{"compound": "HfF4(-111)", "system": "reaction Hf(C2H5)4* → Hf vacancy + Hf(C2H5)4(g) at a top Hf atom (originally bonded to 6 F), 1.78 nm² cell", "method": "rev-vdW-DF2//r²SCAN+rVV10", "remark": "not checked against measurements", "desorption energy of the etching product [eV]": 1.51}